{"formula": "BiSn4La3", "sg": "I4/mcm", "case": "neutral La vacancy defect (8-fold site), 32-atom cell", "xc": "r2SCAN", "average outward movement of the atoms coordinating the defect site [Å]": -0.031, "largest atomic shift in the host crystal [Å]": 0.116}
{"formula": "Ga3In5Te8", "sg": "I4/mmm", "case": "neutral antisite Ga on the Te sublattice (next to 1 Ga and 5 In), 32-atom cell", "xc": "r2SCAN", "average outward movement of the atoms coordinating the defect site [Å]": -0.217, "largest atomic shift in the host crystal [Å]": 0.470}
{"formula": "Co2PtNi2Al5", "sg": "P4mm", "case": "neutral Al vacancy (next to 4 Co and 4 Ni), 40-atom cell", "xc": "r2SCAN", "average outward movement of the atoms coordinating the defect site [Å]": -0.037, "largest atomic shift in the host crystal [Å]": 0.069}
{"formula": "AlGa5Mg6", "sg": "Immm", "case": "neutral Ga vacancy defect (site 3 of 3), 36-atom cell", "xc": "r2SCAN", "average outward movement of the atoms coordinating the defect site [Å]": 0.002, "largest atomic shift in the host crystal [Å]": 0.379}